Calculations on one adsorbed tantalum atom at a step with a triangular microfacet (B type) on the (0001) surface of hafnium with DFT (PBEsol) (remark: the same calculation in r2SCAN+rVV10 missed its lab check on barriers; the search for paths was incomplete; the adatom is metastable, as it's lower once it enters or rearranges the surface; a saddle lies slightly off the traced path) yield a hopping barrier along the step's foot of 0.176 eV, a barrier for descending the step by a hop, from its upper edge of 1.461 eV and a barrier for descending the step by exchange, from its upper edge of 0.026 eV.